S absorbed interstitially just under the Si-terminated IrSi(011) surface, axes b < a < c, 1.3 S atoms/nm², most stable site up to 2.15 Å deep; BEEF-vdW on rescaled rev-vdW-DF2 geometries (remark: the same calculation in rev-vdW-DF2 missed its lab check on pure metals; metastable, as a structure with a displaced host atom lies over 1 eV lower); absorption energy (S referenced to gas-phase H₂S − H₂, negative = exothermic): 2.87 eV; energy relative to the S adatom: 3.93 eV
neutral aqueous hydrolysis of Si(OH)₃–OSi(OH)₃ (a cluster mimicking SiO₂) at the Si–O bond, in neat water with 6 additional explicit waters, associative route; ωB97M-V/SMD//B3LYP-D4 (remark: this method missed its lab check); Gibbs free energy of activation ΔG‡ at 25 °C for the greatest climb from the reactants or any previously reached minimum: 76.7 kJ/mol; lg(k/s⁻¹) per bond from Eyring theory in pure H2O at 25 °C: -0.6
hydroxylated α-cristobalite SiO₂(101) with 4.9 single silanols per nm², reaction O-H* + SbCl3 → O-SbCl2* + HCl (first ligand exchange), 1.63 nm² supercell; HSE06-D3(BJ)//r2SCAN+rVV10 (remark: not checked against measurements); pre-reaction adsorption energy, negative when bound: -0.80 eV; E_rxn (separated products vs. separated reactants): 0.10 eV; E(separated products, best site found) − E(separated reactants): -0.12 eV; reaction energy from separated reactants to adsorbed products, before desorption: -0.23 eV; desorption energy of the gas-phase product: 0.34 eV
gas-phase protolysis NbH3Cp2 + HCOOH → NbH3(HCOO)Cp + CpH; PW6B95-D3(BJ)//ωB97X-D3(BJ) (remark: the same calculation in ωB97M-V missed its lab check on transition metals' reaction enthalpies); enthalpy of reaction at 298 K: 103.2 kJ/mol
AlN (aluminum nitride), complex formed by a Si-for-Al substitution and an Y-for-Al substitution (SiAl–YAl), charge state -1; r2SCAN; QTAIM charge of a single N atom 1.5 Å away from the defect centre: -2.28 e; QTAIM charge of a single Al atom 2.4 Å away from the defect centre: 2.36 e; average Bader charge of 2 N atoms 2.6 Å from the defect center (lower-valued of 2 types at that distance): -2.39 e; q_Bader(N) at 2.6 Å from the defect centre (mean of 2 atoms, higher-valued of 2 distinct sets there): -2.29 e; QTAIM charge of a single Al atom 2.7 Å away from the defect centre: 2.39 e; QTAIM charge of a single Al atom 2.8 Å away from the defect centre: 2.40 e
amorphous In-Ga-Zn oxide (In:Ga:Zn = 2:1:3), O atom (neighbours Zn at 1.98 Å (which has 3 O), In at 2.09 Å (5 O), In at 2.18 Å (6 O), In at 2.18 Å (4 O); 2.59 Å from the defect) at an O vacancy holding one H (charge +1; as H on metal; the missing O was bonded to 2 In and 2 Zn; nearest metals Zn at 1.8 Å, In at 2.0 Å, In at 2.5 Å, Zn at 2.7 Å and In at 3.5 Å); LAK ΔSCF on r2SCAN geometries (remark: not checked against measurements; a learned potential made the glass; without the cell's charged background, about 0.2 eV higher per unit of positive charge); ΔE_B(O 1s) with respect to the pristine-film O average: 0.06 eV
elementary step Ru(CO)₄* ⟶ Ru(CO)₃* + CO* on RuAl(100) (Al termination) precovered with 1.9 CH₃CH(CH₂)CH₃/nm², supercell area of 1.07 nm²; harmonic transition-state theory on r2SCAN+rVV10//rev-vdW-DF2 (remark: the same calculation in rev-vdW-DF2 missed its lab check on clean surfaces' barriers; an adsorbed state may be short-lived; it may split as it lands; may be too fast, as any rise to the separated fragments isn't counted); log10 k_fwd (s⁻¹) at 200 °C: 13.0; log10 k_fwd (s⁻¹) at 300 °C: 12.9; log10 k_fwd (s⁻¹) at 400 °C: 12.9
zinc-blende GaAs (F-43m), O on As's site next to Se on As's site, charge +1, spin 1/2, about Cs symmetry, nucleus: As with 4 Ga at 2.45 to 2.46 Å, 6.22 Å from the atom with the most spin, mean of 2 alike; PBEsol on HSE06 geometries (remark: this charge is never the stable one; the isotropic part lacks core polarization; in a test radical the isotropic part was over 25% off the all-electron value); ⁷⁵As isotropic hfcc: 46.8 MHz; ⁷⁵As anisotropic HFCC (A∥ − A_iso)/2: 6.18 MHz
transition state for gas-phase ligand exchange between ZrHCl₃ and SiH₄ to give ZrH₂Cl₂ and SiH₃Cl, reaction path with 2S+1 = 1; ωB97X-D3(BJ); Si···Cl separation in the nascent bond: 2.30 Å; Mayer bond order (MBO) of the Si–Cl bond being formed: 0.71
HfSiO₄ (hafnium silicate) (I4₁/amd, no. 141), complex formed by a F-for-O substitution and interstitial H (F_O–Hᵢ), charge -1, spin 1/2, about C1 symmetry, nucleus: Si with 1 H at 1.47 Å, 3 O at 1.65 to 1.67 Å and 1 F at 1.98 Å, 3.59 Å from the atom with the most spin; HSE06 (remark: this charge is never the stable one; the isotropic part lacks core polarization); ²⁹Si isotropic hyperfine coupling constant: -124 MHz; silicon-29 dipolar hyperfine coupling constant (A∥ − A_iso)/2: -3.01 MHz
amorphous Ga-Zn oxide (Ga:Zn = 5:1), O atom (bonded to 3 Ga; 2.60 Å from the defect) at an O vacancy holding one H (charge +1; as H on metal; the missing O was bonded to 3 Ga; nearest metals Ga at 1.6 Å, Ga at 2.0 Å, Ga at 3.0 Å, Ga at 3.1 Å and Zn at 3.3 Å); r2SCAN (remark: such values missed their lab check; a learned potential made the glass; includes a lasting rearrangement of the glass); ¹⁷O quadrupolar coupling constant C_Q: 4.22 MHz; quadrupolar asymmetry parameter η_Q: 0.42
a-GaZnO (Ga:Zn = 2:1), O atom (bonded to 2 Ga and 1 Zn; 2.60 Å from the defect) at interstitial H (charge -1; as a hydroxyl; nearest metals Zn at 2.4 Å, Ga at 2.4 Å, Ga at 2.4 Å, Zn at 2.5 Å and Ga at 2.6 Å); r2SCAN (remark: not checked against measurements; a learned potential made the glass; metals trap two of the electrons; includes a lasting rearrangement of the glass; without the cell's charged background, about 0.2 eV higher per unit of positive charge; with the core hole its sign may differ); O 1s binding energy shift without final-state effects, relative to the O average in the defect-free film: -0.35 eV; initial-state ΔBE(O 1s) vs. the same atom without the defect: -0.14 eV